Computed values

According to PBEsol on r2SCAN+rVV10 geometries, a vacuum-separated HfO2 (110) slab containing 6 cation planes and constructed from the tetragonal structure (space group P42/nmc) (3 adsorbed H2O per face per 26 Å² surface unit cell, indices based on a 3.6 × 3.6 × 5.2 Å unit cell) (remark: the same calculation in r2SCAN+rVV10 missed its lab check) has a surface energy (mean of both faces, relative to the crystal and free H2O at 0 K) of -0.69 J/m².